DFT results

Q: What does RPBE//r2SCAN+rVV10 give for the reaction O-SiMe2Cl* + O3 → O-SiMeCl(OOOMe)* (oxidant's insertion; following O-H* + SiMe2Cl2 → O-SiMe2Cl* + HCl; the grafted Si is bonded to one O of the surface) on hydroxylated (101) surface of α-cristobalite SiO2, 4.9 OH nm⁻², all single silanols (slab model with a 1.63 nm² lateral cell) (remark: not checked against measurements)?
A: The adsorption energy before reaction (negative if bound) is 0.08 eV, the ΔE_rxn from the separated reactants to the product is -1.89 eV and the ΔE_rxn from the separated reactants to the product, at the most favourable site found is -1.96 eV.

Task: estimate the HSE06-D3(BJ)//r2SCAN+rVV10 result for the reaction Si-H* + Al(NMe2)3 → Si-Al(NMe2)2* + HNMe2 (ligand exchange on a hydrogen-ended surface) on Si(100)-2×1 fully terminated by H–Si–Si–H dimers (simulation box cross-sectional area: 1.18 nm2) (remark: not checked against measurements).
Answer: reactant adsorption energy (negative if bound) -0.75 eV, E(separated products) − E(separated reactants) -0.22 eV, reaction energy from isolated reactants to adsorbed products (before desorption) -1.61 eV and desorption energy E_des of the gaseous product 1.39 eV